Simulation summary

Crystal	Space group	Theory	Mean atomic volume [A^3/atom]
BiCsPb	Cmc21	r²SCAN	44.6
O11Ti8	P1	r2SCAN+U	10.9
Ac2S3	Pnma	r2SCAN+rVV10	27.6
Mg3NiO4	Pm-3m	r²SCAN	9.2
LuNi2P2Zr	P63/mmc	r²SCAN	15.3
As2Cu3K	R-3m	HSE06+D3	18.5
Hf3Co8Ni12B6	Fm-3m	r²SCAN	10.2
cubic calcium hexafluorozirconate	Fm-3m	r²SCAN	19.4